Calculated properties

compound & case & theory & remark & isotropic ¹¹⁵In hyperfine coupling [MHz] & principal ¹¹⁵In hyperfine value (smallest in size) [MHz] & principal ¹¹⁵In hyperfine value (middle in size) [MHz] & principal ¹¹⁵In hyperfine value (largest in size) [MHz] \\
\hline
amorphous ternary oxide containing indium and zinc in a mole ratio of 2 to 1 & In atom (neighbours O at 2.11, 2.14 and 2.19 Å; H at 1.91 Å; nearest metal Zn at 3.06 Å; 1.91 Å from the defect) with the most spin in its sphere at an O vacancy with one H 3.6 Å away (charge 0; as H on metal; the missing O was bonded to 3 In; the metals nearest to the vacant site are In at 2.0 Å, In at 2.0 Å, In at 2.7 Å, In at 3.4 Å and In at 3.5 Å) & r²SCAN & not checked against measurements; a learned potential made the glass; it may ionize in a larger cell; this method's Ga and In couplings were 30 to 70% too small in two measured radicals; the isotropic part lacks core polarization; this form is never the stable one in HSE06 & 2435 & 2348 & 2350 & 2607 \\
amorphous ternary oxide containing indium and zinc in a mole ratio of 5 to 1 & In atom (neighbours O at 2.04, 2.11, 2.15, 2.19 and 2.55 Å; nearest metal In at 3.21 Å; 2.26 Å from the defect) at an O vacancy with one H 2.6 Å away (charge 0; as H on metal; the missing O was bonded to 3 In; the metals nearest to the vacant site are In at 2.0 Å, In at 2.1 Å, In at 2.3 Å, Zn at 3.3 Å and Zn at 3.3 Å) & HSE06 on r2SCAN geometries & not checked against measurements; a learned potential made the glass; it may ionize in a larger cell; this method's Ga and In couplings were 30 to 70% too small in two measured radicals; the isotropic part lacks core polarization; this form is never the stable one in HSE06 & 419 & 407 & 409 & 441 \\
amorphous oxide with a metal composition of In:Ga:Zn = 5:1:6 & In atom (neighbours O at 2.13, 2.14, 2.16, 2.19, 2.31 and 2.35 Å; nearest metal Zn at 3.00 Å; 5.01 Å from the defect) at an O vacancy holding one H (charge 0; as H on metal; the missing O was bonded to 2 In and 2 Zn; nearest metals In at 1.7 Å, In at 2.1 Å, Zn at 2.5 Å, Zn at 2.7 Å and Zn at 2.9 Å) & LAK on r2SCAN geometries & not checked against measurements; a learned potential made the glass; it may ionize in a larger cell; the isotropic part lacks core polarization; this form is never the stable one in HSE06 & 34.7 & 33.1 & 33.2 & 37.7 \\
low-density amorphous InGaZnO₄ (5.24 g/cm³) & In atom (neighbours O at 2.01, 2.03, 2.05 and 2.12 Å; nearest metal In at 3.07 Å; 2.57 Å from the defect) at an O vacancy with one H 3.9 Å away (charge 0; as H on metal; the missing O was bonded to 1 In, 2 Ga and 1 Zn; the metals nearest to the vacant site are In at 2.0 Å, Zn at 2.3 Å, Zn at 2.4 Å, In at 2.6 Å and Zn at 3.5 Å) & HSE06 on r2SCAN geometries & not checked against measurements; a learned potential made the glass; it may ionize in a larger cell; this method's Ga and In couplings were 30 to 70% too small in two measured radicals; the isotropic part lacks core polarization; this form is never the stable one in HSE06 & 436 & 429 & 430 & 450 \\